First-principles data

At the PET-OMat-S (machine-learned potential) level, monoclinic CuCd₈ in C2/m shows a heat of formation of 0.02 eV per atom.